Relaxed structures from a DFT study of Si in place of Hf paired with a vacancy of O at the 180° domain wall on (010) in polar orthorhombic (Pca21) HfO2

They can include metastable forms and reference structures, such as a clean host or a free molecule. Learned potentials proposed many of the starting structures, and made any amorphous part.

The defect with the wall at one place (Hf71O143Si), relaxed in r2SCAN+rVV10:
215
Lattice="5.0433 5.2312 0 -5.0433 5.2312 0 -0.0006 0.0002 45.3435" pbc="T T T"
O -1.239 1.573 -0.003
O 1.31 3.786 0.011
O -1.24 6.805 -0.004
O 1.31 9.017 0.011
Hf 0.105 2.544 1.201
Hf -2.427 5.334 1.198
Hf 2.616 5.334 1.198
Hf 0.104 7.775 1.201
O -0.703 0.735 2.228
O 1.815 1.892 2.233
O -0.703 5.966 2.228
O 1.815 7.124 2.233
O -0.778 3.376 2.824
O -3.297 4.483 2.823
O 1.746 4.483 2.823
O -0.777 8.608 2.824
Hf -2.514 2.773 3.872
Hf 2.53 2.773 3.872
Hf 0.007 5.085 3.867
Hf 0.007 10.316 3.867
O -1.249 1.417 4.87
O -3.77 6.435 4.87
O 1.273 6.435 4.87
O -1.249 6.648 4.87
O 1.279 3.823 5.24
O -1.241 4.028 5.239
O 3.802 4.028 5.239
O 1.279 9.054 5.24
Hf 0.007 2.456 6.22
Hf -2.515 5.391 6.222
Hf 2.528 5.391 6.222
Hf 0.007 7.687 6.22
O 1.81 1.911 7.223
O -0.71 5.931 7.223
O 4.333 5.932 7.223
O 1.81 7.142 7.223
O -0.714 3.307 7.92
O -3.234 4.532 7.921
O 1.809 4.532 7.921
O -0.713 8.538 7.92
Hf -2.531 2.774 8.904
Hf 2.513 2.773 8.904
Hf -0.01 5.062 8.902
Hf -0.01 10.293 8.902
O -1.281 1.399 9.904
O -3.801 6.431 9.905
O 1.242 6.431 9.905
O -1.281 6.63 9.905
O 1.25 3.802 10.273
O -1.272 4.027 10.272
O 3.772 4.027 10.272
O 1.249 9.034 10.273
Hf -0.037 2.455 11.252
Hf -2.56 5.368 11.258
Hf 2.484 5.368 11.257
Hf -0.037 7.687 11.252
O 1.675 1.837 12.324
O -0.844 5.987 12.325
O 4.2 5.987 12.325
O 1.675 7.068 12.324
O -0.773 3.332 12.904
O -3.291 4.494 12.912
O 1.753 4.494 12.912
O -0.773 8.563 12.905
Hf -2.489 2.688 13.919
Hf 2.555 2.687 13.919
Hf 0.021 5.116 13.926
Hf 0.02 10.347 13.927
O -1.336 1.434 15.143
O 1.206 3.645 15.142
O -1.336 6.665 15.145
O 1.206 8.877 15.143
O -1.311 4.133 15.155
O 3.732 4.133 15.156
O -3.863 6.344 15.176
O 1.181 6.344 15.174
Hf -0.138 2.664 16.354
Hf -2.671 5.093 16.36
Hf 2.371 5.093 16.359
Hf -0.139 7.895 16.355
O -1.876 3.283 17.385
O 0.648 4.454 17.391
O -1.877 8.514 17.387
O 0.65 9.683 17.394
O 0.694 1.807 17.988
O -1.826 5.929 17.99
O 3.218 5.932 17.987
O 0.692 7.038 17.989
Hf -0.095 5.323 19.032
Hf 4.947 5.329 19.029
Hf -2.617 7.643 19.026
Hf 2.426 7.643 19.025
O 1.145 3.756 20.023
O -1.375 3.969 20.03
O 3.67 3.976 20.026
O 1.146 8.992 20.031
O -3.906 6.382 20.406
O 1.139 6.387 20.401
O -1.384 6.576 20.401
O 3.66 6.582 20.398
Hf -0.122 2.717 21.385
Hf -2.648 5.002 21.375
Hf 2.398 5.01 21.379
Hf -0.129 7.955 21.372
O -1.948 3.247 22.384
O 3.078 3.239 22.359
O 0.561 4.487 22.352
O 0.575 9.702 22.393
O 0.565 1.855 23.099
O -1.97 5.858 23.085
O 3.089 5.866 23.081
O 0.552 7.1 23.085
Hf -0.147 5.337 24.044
Hf 4.914 5.339 24.082
Hf -2.647 7.61 24.058
Hf 2.36 7.621 24.067
O 1.108 3.779 24.984
O 3.641 3.933 24.998
O -1.398 3.944 25.054
O 1.124 9.015 25.11
O 1.102 6.365 25.418
O -1.411 6.541 25.434
O 3.62 6.556 25.427
O 1.102 1.196 25.51
Hf -0.181 2.761 26.338
Hf 2.367 4.955 26.346
Hf -0.148 7.922 26.432
Hf -2.658 5.046 26.488
O 3.026 3.198 27.32
O -1.939 3.277 27.374
O 0.583 4.379 27.377
O 0.401 9.759 27.433
O 3.078 5.797 28.075
O -1.869 5.909 28.115
O 0.693 7.137 28.066
Si 4.662 5.43 28.644
Hf 0.107 5.407 29.098
Hf -2.378 7.677 29.202
Hf 2.607 7.697 29.169
O 4.027 4.183 29.805
O 1.409 3.903 29.962
O -1.124 4.04 30.026
O -3.568 3.774 30.155
O 1.372 6.449 30.421
O -1.068 6.67 30.411
O -1.192 1.463 30.5
O -3.557 6.672 30.59
Hf 0.142 2.826 31.391
Hf -2.455 5.115 31.374
Hf 2.704 5.145 31.379
Hf 0.164 8.085 31.407
O -1.698 8.594 32.274
O -1.684 3.393 32.428
O -4.253 4.622 32.395
O 0.856 4.599 32.359
O -1.713 5.998 33.078
O 3.32 5.965 33.12
O 0.829 7.219 33.086
O 0.772 2.012 33.155
Hf 0.112 5.447 34.046
Hf -2.41 7.74 34.042
Hf 0.117 0.241 34.099
Hf -2.391 2.509 34.081
O -3.667 3.898 35.048
O 1.376 3.901 35.045
O 3.89 4.056 35.025
O -1.141 4.073 35.062
O 1.359 6.505 35.441
O -1.158 6.686 35.428
O -1.151 1.445 35.469
O -3.66 6.526 35.459
Hf 0.114 2.848 36.41
Hf -2.412 5.121 36.407
Hf 2.623 5.115 36.399
Hf 0.103 8.064 36.399
O -1.721 3.366 37.41
O -4.249 4.593 37.398
O 0.804 4.591 37.41
O -1.724 8.593 37.397
O 0.775 1.976 38.119
O -1.74 5.98 38.113
O 3.292 5.972 38.117
O 0.776 7.207 38.111
Hf 0.068 0.212 39.085
Hf 0.071 5.446 39.092
Hf -2.45 7.737 39.087
Hf 2.593 7.734 39.086
O -3.716 3.872 40.088
O 1.328 3.872 40.091
O -1.192 4.073 40.09
O 3.85 4.07 40.088
O -1.203 1.463 40.461
O -3.724 6.479 40.46
O 1.318 6.48 40.462
O -1.203 6.696 40.46
Hf 0.071 2.813 41.44
Hf -2.452 5.124 41.435
Hf 2.593 5.124 41.436
Hf 0.072 8.045 41.441
O -1.655 3.427 42.514
O -4.175 4.51 42.512
O 0.87 4.51 42.513
O -1.655 8.658 42.514
O 0.766 1.929 43.097
O -1.752 6.008 43.091
O 3.291 6.008 43.092
O 0.766 7.161 43.097
Hf -0.045 0.122 44.103
Hf -0.045 5.354 44.102
Hf -2.556 7.795 44.108
Hf 2.488 7.795 44.108
O -1.216 4.11 45.33
O 3.827 4.11 45.331
O -3.758 6.323 45.329
O 1.285 6.323 45.329

The defect with the wall at one place (Hf71O143Si), relaxed in r2SCAN+rVV10:
215
Lattice="5.0433 5.2312 0 -5.0433 5.2312 0 -0.0006 0.0002 45.3435" pbc="T T T"
O -1.258 1.566 0.029
O 1.271 3.778 0.029
O -1.249 4.1 0.041
O 3.795 4.1 0.042
O -3.782 6.312 0.035
O 1.261 6.312 0.033
O -1.259 6.798 0.028
O 1.271 9.009 0.028
Hf 0.085 2.543 1.246
Hf -2.431 5.345 1.248
Hf 2.611 5.345 1.248
Hf 0.085 7.774 1.245
O -0.71 0.751 2.278
O 1.814 1.915 2.276
O -0.707 5.98 2.275
O 1.815 7.148 2.272
O -0.763 3.399 2.869
O -3.286 4.497 2.869
O 1.757 4.499 2.87
O -0.764 8.63 2.868
Hf -2.49 2.789 3.918
Hf 2.552 2.79 3.92
Hf 0.03 5.108 3.921
Hf 0.032 10.338 3.92
O -1.208 1.443 4.921
O -3.731 6.453 4.921
O 1.313 6.458 4.915
O -1.211 6.677 4.913
O 1.315 3.85 5.289
O -1.208 4.047 5.284
O 3.837 4.053 5.287
O 1.316 9.08 5.287
Hf 0.058 2.478 6.275
Hf -2.464 5.417 6.276
Hf 2.579 5.428 6.272
Hf 0.057 7.712 6.277
O -0.636 5.944 7.245
O -0.655 0.73 7.288
O -3.165 7.174 7.276
O 1.876 7.182 7.274
O -0.637 3.327 7.973
O -3.157 4.559 7.983
O 1.886 4.562 7.971
O -0.645 8.581 7.971
Hf 0.072 5.095 8.942
Hf -2.446 2.796 8.981
Hf 2.582 2.824 8.961
Hf 0.074 10.319 8.966
O 1.334 6.47 9.938
O -1.172 6.665 9.879
O -1.176 1.416 10.032
O -3.708 6.495 9.951
O -3.717 3.855 10.325
O 1.33 3.873 10.335
O 3.858 4.05 10.341
O -1.183 4.059 10.297
Hf -2.413 5.468 11.215
Hf 2.575 5.4 11.308
Hf 0.035 7.719 11.319
Hf 0.101 2.474 11.356
O -0.614 5.963 12.239
O 1.898 7.156 12.246
O -0.405 0.661 12.44
O 1.795 4.506 12.944
O -3.13 4.63 12.928
O -0.752 3.295 12.974
O -0.474 8.751 13.09
Si -4.617 4.985 13.626
Hf -2.603 2.732 13.991
Hf 2.482 2.847 13.971
Hf -0.126 5.029 13.973
O 1.032 1.099 14.666
O -1.416 6.56 14.832
O 1.109 6.442 14.879
O 3.57 6.67 15.003
O 1.028 9.164 15.103
O 1.086 3.789 15.245
O -1.43 3.998 15.318
O 3.548 3.836 15.454
Hf -0.166 2.403 16.239
Hf -2.72 5.384 16.208
Hf 2.429 5.372 16.227
Hf -0.165 7.659 16.236
O 1.69 1.903 17.143
O -0.868 5.909 17.208
O 1.676 7.165 17.213
O 4.224 5.883 17.254
O -0.826 3.275 17.938
O -3.365 4.511 17.908
O 1.697 4.519 17.937
O -0.798 8.481 17.997
Hf 2.39 2.759 18.902
Hf -0.135 5.045 18.9
Hf 2.384 7.988 18.915
Hf -0.137 10.254 18.942
O 1.137 1.202 19.871
O 1.127 6.43 19.89
O -1.395 6.597 19.895
O 3.648 6.6 19.898
O 1.133 3.813 20.283
O -1.386 3.991 20.281
O 3.642 3.974 20.306
O 1.138 9.049 20.296
Hf -0.126 2.428 21.253
Hf -2.645 5.379 21.254
Hf 2.389 5.377 21.258
Hf -0.131 7.651 21.257
O 1.698 1.899 22.247
O 4.223 5.9 22.248
O -0.823 5.903 22.253
O 1.696 7.129 22.253
O -0.808 3.288 22.956
O -3.325 4.517 22.962
O 1.714 4.513 22.962
O -0.803 8.516 22.965
Hf -2.622 2.757 23.942
Hf 2.422 2.755 23.942
Hf -0.1 5.047 23.946
Hf -0.099 10.279 23.941
O -3.878 6.418 24.94
O 1.165 6.417 24.941
O -1.356 6.618 24.942
O 3.687 6.619 24.94
O 1.17 3.794 25.31
O -1.352 4.01 25.31
O 3.691 4.011 25.31
O 1.17 9.026 25.311
Hf -0.104 2.444 26.299
Hf -2.625 5.364 26.297
Hf 2.419 5.364 26.297
Hf -0.104 7.676 26.299
O 1.625 1.834 27.364
O -0.897 5.974 27.364
O 4.146 5.973 27.363
O 1.625 7.066 27.364
O -3.333 4.482 27.949
O 1.71 4.482 27.948
O -0.81 3.325 27.951
O -0.81 8.557 27.951
Hf -2.53 2.689 28.971
Hf 2.514 2.689 28.971
Hf -0.003 5.128 28.968
Hf -0.003 10.359 28.969
O -1.344 1.46 30.202
O 1.189 3.672 30.196
O -1.335 4.154 30.191
O 3.708 4.154 30.191
O -3.864 6.366 30.191
O 1.179 6.366 30.191
O -1.344 6.692 30.203
O 1.188 8.903 30.197
Hf -0.149 2.698 31.411
Hf -2.666 5.137 31.409
Hf 2.377 5.137 31.409
Hf -0.149 7.929 31.412
O -1.862 3.344 32.439
O 3.181 3.344 32.439
O 0.658 4.5 32.437
O 0.658 9.731 32.437
O 0.735 1.855 33.027
O -1.787 5.989 33.026
O 3.256 5.989 33.026
O 0.735 7.087 33.026
Hf -0.055 0.15 34.082
Hf -0.055 5.381 34.082
Hf -2.577 7.695 34.084
Hf 2.466 7.695 34.084
O 1.196 3.815 35.081
O -1.326 4.032 35.081
O 3.717 4.032 35.081
O 1.196 9.046 35.081
O -1.327 1.411 35.447
O -3.849 6.436 35.447
O 1.194 6.436 35.447
O -1.327 6.643 35.447
Hf -0.058 2.776 36.439
Hf -2.58 5.073 36.44
Hf 2.464 5.073 36.44
Hf -0.058 8.008 36.439
O -1.862 3.32 37.437
O 3.181 3.32 37.437
O 0.659 4.531 37.436
O 0.659 9.763 37.436
O 0.665 1.921 38.132
O -1.858 5.932 38.133
O 3.186 5.932 38.133
O 0.665 7.152 38.132
Hf -0.043 0.166 39.123
Hf -0.042 5.397 39.123
Hf -2.564 7.688 39.124
Hf 2.479 7.688 39.124
O 1.223 3.827 40.122
O -1.299 4.03 40.123
O 3.745 4.03 40.123
O 1.223 9.058 40.122
O -1.301 1.425 40.489
O -3.823 6.432 40.488
O 1.22 6.431 40.488
O -1.301 6.656 40.488
Hf -0.018 2.77 41.479
Hf -2.539 5.089 41.481
Hf 2.504 5.089 41.481
Hf -0.018 8.001 41.479
O -1.736 3.385 42.542
O -4.259 4.474 42.543
O 0.784 4.474 42.543
O -1.736 8.616 42.542
O 0.719 1.895 43.129
O -1.804 5.964 43.131
O 3.239 5.964 43.132
O 0.719 7.126 43.128
Hf -0.077 0.103 44.154
Hf 2.439 2.534 44.151
Hf -0.078 5.335 44.153
Hf 2.439 7.764 44.151

The defect with the wall at one place (Hf71O143Si), relaxed in r2SCAN+rVV10:
215
Lattice="5.0433 5.2312 0 -5.0433 5.2312 0 -0.0006 0.0002 45.3435" pbc="T T T"
O -1.277 1.556 0.001
O 1.272 3.769 0.016
O -1.277 6.787 0.001
O 1.272 9 0.016
Hf 0.067 2.527 1.206
Hf -2.465 5.317 1.202
Hf 2.579 5.317 1.202
Hf 0.067 7.758 1.206
O 1.778 1.875 2.238
O -0.74 5.949 2.233
O 4.303 5.949 2.233
O 1.778 7.106 2.238
O -0.815 3.36 2.828
O -3.334 4.465 2.828
O 1.709 4.465 2.828
O -0.815 8.591 2.828
Hf -2.55 2.756 3.877
Hf 2.493 2.756 3.877
Hf -0.03 5.068 3.873
Hf -0.03 10.299 3.872
O -1.286 1.4 4.875
O -3.807 6.418 4.875
O 1.236 6.418 4.875
O -1.286 6.631 4.875
O 1.243 3.806 5.245
O -1.278 4.011 5.244
O 3.765 4.011 5.244
O 1.243 9.037 5.245
Hf -0.029 2.439 6.225
Hf -2.552 5.374 6.227
Hf 2.492 5.374 6.227
Hf -0.029 7.67 6.225
O 1.774 1.894 7.228
O -0.746 5.914 7.227
O 4.297 5.914 7.227
O 1.775 7.125 7.227
O -0.75 3.29 7.925
O -3.27 4.515 7.926
O 1.773 4.514 7.925
O -0.749 8.521 7.925
Hf -2.567 2.757 8.908
Hf 2.477 2.756 8.909
Hf -0.046 5.045 8.906
Hf -0.046 10.277 8.907
O -1.316 1.383 9.908
O -3.836 6.413 9.912
O 1.206 6.414 9.908
O -1.317 6.613 9.91
O 1.214 3.785 10.277
O -1.307 4.011 10.277
O 3.736 4.011 10.277
O 1.214 9.017 10.279
Hf -0.074 2.439 11.257
Hf -2.594 5.35 11.264
Hf 2.447 5.352 11.261
Hf -0.072 7.669 11.256
O 1.635 1.817 12.333
O -0.878 5.97 12.33
O 4.163 5.97 12.329
O 1.642 7.054 12.325
O -0.812 3.315 12.908
O -3.325 4.479 12.922
O 1.716 4.478 12.914
O -0.807 8.549 12.908
Hf -2.526 2.668 13.926
Hf 2.522 2.673 13.919
Hf -0.018 5.094 13.934
Hf -0.013 10.335 13.929
O 1.169 3.622 15.139
O -1.371 6.643 15.141
O 3.674 6.65 15.147
O -1.348 4.108 15.165
O 3.701 4.118 15.158
O -3.902 6.321 15.196
O 1.148 6.328 15.173
O 1.168 8.86 15.153
Hf -0.169 2.643 16.366
Hf -2.712 5.065 16.365
Hf 2.341 5.078 16.364
Hf -0.182 7.877 16.352
O -1.905 3.266 17.405
O 3.116 3.255 17.371
O 0.605 4.444 17.369
O 0.62 9.655 17.424
O 0.659 1.788 18.013
O -1.869 5.912 17.988
O 3.19 5.914 17.989
O 0.651 7.026 17.988
Hf -0.136 5.308 19.014
Hf -2.635 7.62 19.026
Hf 2.369 7.632 19.037
Hf 4.926 5.317 19.057
O 1.105 3.747 19.976
O 3.637 3.948 19.988
O -1.398 3.957 20.05
O 1.123 8.986 20.102
O 1.099 6.342 20.379
O -1.413 6.545 20.394
O 3.616 6.563 20.388
O 1.099 1.173 20.48
Hf -0.182 2.745 21.325
Hf 2.362 4.954 21.33
Hf -0.152 7.907 21.416
Hf -2.658 5.04 21.469
O 3.029 3.192 22.305
O -1.932 3.272 22.362
O 0.588 4.367 22.363
O 0.409 9.743 22.42
O 3.094 5.794 23.049
O 0.708 7.119 23.038
O -1.856 5.907 23.089
Si 4.671 5.418 23.626
Hf 0.108 5.398 24.079
Hf -2.38 7.67 24.182
Hf 2.608 7.69 24.151
O -1.015 9.408 24.787
O 1.41 3.896 24.945
O -1.124 4.034 25.01
O -3.568 3.767 25.137
O 1.373 6.442 25.401
O -1.068 6.665 25.39
O -1.19 1.455 25.481
O -3.555 6.666 25.575
Hf 0.142 2.819 26.374
Hf -2.455 5.107 26.357
Hf 2.705 5.138 26.36
Hf 0.164 8.077 26.389
O 0.855 4.593 27.341
O -1.699 8.586 27.256
O -1.686 3.385 27.41
O -4.254 4.615 27.376
O 0.772 2.005 28.139
O -1.713 5.99 28.06
O 3.32 5.958 28.103
O 0.829 7.212 28.069
Hf 0.114 5.44 29.028
Hf -2.409 7.733 29.025
Hf 0.118 0.234 29.082
Hf -2.39 2.501 29.063
O -3.667 3.892 30.028
O 1.377 3.895 30.026
O 3.891 4.047 30.005
O -1.14 4.064 30.043
O -3.659 6.52 30.443
O 1.36 6.5 30.425
O -1.157 6.677 30.411
O -1.15 1.435 30.452
Hf 0.114 2.842 31.391
Hf -2.412 5.112 31.389
Hf 2.623 5.106 31.381
Hf 0.103 8.058 31.38
O -1.73 3.352 32.384
O -4.258 4.592 32.372
O 0.795 4.59 32.384
O -1.733 8.58 32.372
O 0.773 1.973 33.106
O -1.741 5.968 33.1
O 3.29 5.96 33.104
O 0.774 7.205 33.098
Hf 0.077 0.211 34.069
Hf 0.08 5.444 34.076
Hf -2.442 7.724 34.071
Hf 2.601 7.721 34.07
O -3.709 3.88 35.048
O 1.335 3.88 35.052
O 3.857 4.049 35.05
O -1.186 4.051 35.052
O -1.194 1.433 35.453
O -3.714 6.495 35.451
O 1.328 6.496 35.453
O -1.194 6.666 35.452
Hf 0.067 2.823 36.41
Hf -2.456 5.101 36.407
Hf 2.589 5.101 36.408
Hf 0.068 8.055 36.41
O -1.762 3.347 37.409
O -4.283 4.574 37.409
O 0.761 4.574 37.41
O -1.762 8.579 37.409
O 0.737 1.958 38.119
O -1.784 5.959 38.118
O 3.26 5.959 38.119
O 0.737 7.189 38.119
Hf 0.031 0.196 39.094
Hf 0.03 5.427 39.093
Hf -2.49 7.718 39.092
Hf 2.553 7.718 39.092
O 1.289 3.854 40.095
O -1.232 4.054 40.094
O 3.811 4.054 40.094
O 1.289 9.085 40.095
O -1.242 1.447 40.465
O -3.763 6.461 40.465
O 1.28 6.461 40.466
O -1.243 6.678 40.465
Hf 0.033 2.796 41.446
Hf -2.49 5.106 41.441
Hf 2.553 5.106 41.441
Hf 0.032 8.027 41.445
O -1.693 3.41 42.519
O -4.212 4.492 42.518
O 0.831 4.492 42.518
O -1.693 8.641 42.519
O 0.729 1.911 43.102
O -1.79 5.991 43.096
O 3.254 5.991 43.096
O 0.729 7.143 43.102
Hf -0.083 0.105 44.108
Hf 2.45 2.546 44.113
Hf -0.083 5.336 44.108
Hf 2.45 7.777 44.113
O -1.254 4.093 45.336
O 3.79 4.093 45.336
O -3.795 6.306 45.334
O 1.248 6.306 45.334

The defect with the wall at one place (Hf71O143Si), relaxed in r2SCAN+rVV10:
215
Lattice="5.0433 5.2312 0 -5.0433 5.2312 0 -0.0006 0.0002 45.3435" pbc="T T T"
O -1.275 1.564 -0.002
O 1.263 3.778 0.005
O -1.259 4.099 -0.002
O 3.784 4.099 -0.002
O -1.275 6.795 -0.002
O 1.263 9.01 0.005
Hf 0.062 2.541 1.208
Hf -2.462 5.332 1.207
Hf 2.581 5.332 1.207
Hf 0.062 7.772 1.208
O 1.78 1.898 2.235
O -0.741 5.969 2.233
O 4.303 5.969 2.233
O 1.78 7.129 2.235
O -0.818 3.381 2.827
O -3.339 4.486 2.827
O 1.705 4.486 2.827
O -0.818 8.613 2.827
Hf -2.554 2.779 3.877
Hf 2.489 2.778 3.877
Hf -0.033 5.089 3.876
Hf -0.033 10.32 3.876
O -1.287 1.422 4.87
O -3.808 6.443 4.87
O 1.235 6.443 4.87
O -1.287 6.654 4.87
O 1.239 3.833 5.244
O -1.283 4.033 5.244
O 3.761 4.032 5.244
O 1.239 9.064 5.244
Hf -0.031 2.462 6.226
Hf -2.553 5.402 6.226
Hf 2.491 5.402 6.226
Hf -0.031 7.694 6.225
O 1.785 1.929 7.216
O -0.737 5.935 7.216
O 4.307 5.934 7.216
O 1.784 7.16 7.216
O -0.748 3.315 7.927
O -3.269 4.548 7.927
O 1.775 4.548 7.927
O -0.747 8.546 7.927
Hf -2.577 2.792 8.909
Hf 2.467 2.793 8.909
Hf -0.055 5.07 8.909
Hf -0.056 10.3 8.909
O -1.322 1.399 9.882
O -3.843 6.461 9.883
O 1.199 6.461 9.883
O -1.323 6.631 9.885
O 1.204 3.842 10.283
O -1.318 4.018 10.282
O 3.726 4.018 10.285
O 1.204 9.075 10.284
Hf -0.068 2.455 11.243
Hf -2.589 5.405 11.245
Hf 2.454 5.405 11.247
Hf -0.066 7.687 11.248
O 1.745 1.923 12.242
O -0.772 5.934 12.238
O 4.274 5.931 12.238
O 1.755 7.16 12.236
O -0.773 3.311 12.946
O 1.751 4.546 12.949
O -3.294 4.55 12.953
O -0.765 8.54 12.956
Hf -2.598 2.796 13.928
Hf 2.44 2.786 13.93
Hf -0.081 5.067 13.929
Hf -0.073 10.308 13.93
O -1.345 1.411 14.91
O -3.861 6.444 14.942
O 1.172 6.456 14.909
O -1.355 6.633 14.919
O 1.179 3.819 15.296
O -1.347 4.042 15.288
O 3.701 4.03 15.289
O 1.186 9.062 15.317
Hf -0.105 7.693 16.245
Hf -0.109 2.458 16.281
Hf -2.626 5.38 16.31
Hf 2.431 5.393 16.271
O -0.89 6.022 17.329
O 4.174 5.978 17.315
O 1.624 7.109 17.3
O 1.606 1.862 17.375
O -0.89 3.375 17.885
O 1.69 4.528 17.917
O -0.788 8.627 17.917
O -3.335 4.568 18.025
Hf -2.61 2.715 18.916
Hf 2.571 2.766 18.887
Hf -0.078 5.081 18.938
Hf -0.077 10.368 19.015
O -1.361 1.469 19.947
O -1.412 6.654 20.046
O 1.114 3.54 20.125
O -1.374 4.085 20.221
O 3.642 4.143 20.231
O 1.123 6.214 20.174
O 1.087 8.776 20.234
O -4.042 6.193 20.527
Hf -0.254 2.535 21.317
Hf -0.251 7.712 21.442
Hf -2.746 4.935 21.497
Hf 2.208 4.992 21.483
O -1.871 3.238 22.427
O 3.088 3.212 22.428
O 0.644 4.1 22.489
O 0.595 9.404 22.602
O 3.632 5.931 22.761
O -1.571 5.957 22.799
O 1.067 6.71 22.77
Si 4.924 5.269 23.642
Hf -2.675 7.42 24.042
Hf 0.075 5.306 24.058
Hf 2.574 7.629 24.129
O 4.133 4.346 24.858
O 1.439 3.794 24.963
O -1.155 4.054 25.047
O -1.149 6.711 25.206
O 1.479 8.9 25.179
O 1.319 6.353 25.338
O -1.243 1.529 25.463
O -3.625 6.567 25.68
Hf 2.719 5.121 26.327
Hf 0.128 2.803 26.419
Hf -2.487 5.038 26.42
Hf 0.082 8.026 26.364
O 0.867 4.563 27.347
O -1.712 8.575 27.262
O -4.252 4.537 27.418
O -1.657 3.381 27.464
O -1.683 6.001 28.027
O 0.835 7.168 28.028
O 3.337 5.946 28.074
O 0.767 1.976 28.167
Hf 0.108 5.411 29.022
Hf -2.421 7.719 29.036
Hf 0.102 0.204 29.09
Hf 2.629 7.698 29.071
O -3.683 3.856 30.044
O 1.363 3.868 30.035
O 3.871 4.029 30.012
O -1.156 4.049 30.052
O 1.341 6.468 30.415
O -1.171 6.658 30.404
O -1.171 1.412 30.454
O -3.671 6.49 30.451
Hf 0.097 2.819 31.396
Hf -2.425 5.088 31.398
Hf 2.605 5.084 31.395
Hf 0.084 8.033 31.39
O -1.741 3.329 32.392
O -4.273 4.568 32.38
O 0.781 4.567 32.39
O -1.747 8.559 32.377
O 0.762 1.953 33.109
O 3.28 5.94 33.11
O -1.749 5.951 33.101
O 0.768 7.18 33.098
Hf 0.066 0.192 34.076
Hf 0.07 5.425 34.084
Hf -2.455 7.705 34.079
Hf 2.591 7.702 34.08
O -3.72 3.862 35.053
O 1.324 3.863 35.056
O -1.198 4.035 35.056
O 3.845 4.032 35.053
O -1.203 1.416 35.458
O -3.724 6.478 35.455
O 1.318 6.479 35.457
O -1.203 6.649 35.455
Hf 0.057 2.808 36.416
Hf -2.466 5.086 36.416
Hf 2.579 5.086 36.416
Hf 0.057 8.04 36.416
O -1.773 3.332 37.412
O -4.294 4.561 37.411
O 0.75 4.561 37.412
O -1.772 8.564 37.411
O 0.73 1.945 38.122
O -1.792 5.947 38.122
O 3.251 5.947 38.123
O 0.729 7.177 38.122
Hf 0.024 0.185 39.099
Hf 0.024 5.416 39.099
Hf -2.497 7.707 39.099
Hf 2.546 7.707 39.099
O 1.281 3.846 40.096
O -1.24 4.045 40.096
O 3.803 4.045 40.096
O 1.281 9.077 40.096
O -1.247 1.437 40.468
O -3.768 6.454 40.468
O 1.275 6.454 40.468
O -1.247 6.668 40.468
Hf 0.026 2.789 41.449
Hf -2.496 5.1 41.447
Hf 2.547 5.1 41.447
Hf 0.026 8.02 41.449
O -1.702 3.401 42.517
O -4.223 4.489 42.517
O 0.82 4.489 42.517
O -1.702 8.632 42.517
O 0.726 1.907 43.102
O -1.795 5.983 43.1
O 3.248 5.983 43.1
O 0.726 7.138 43.102
Hf -0.08 0.106 44.114
Hf 2.444 2.547 44.116
Hf -0.08 5.337 44.115
Hf 2.444 7.778 44.116
O -3.796 6.314 45.338
O 1.248 6.314 45.338
